Computed values

With r2SCAN+D3(BJ), we obtain for a neutral S vacancy (site 1 of 4) in HfSnS4 (P3m1) (simulation box of 24 atoms) an average outward relaxation of the first-neighbor shell around the defect of 0.008 angstrom and a largest displacement of a host atom of 0.650 angstrom.
Calculations on zinc-blende gallium nitride (110) (F-43m) (8.0 Å thick) with PBE yield a VBM depth below vacuum of 5.72 eV. Measurements on GaN (P63mc) find an ionisation energy of 7.5 eV (p-type; sum of electron affinity and band gap).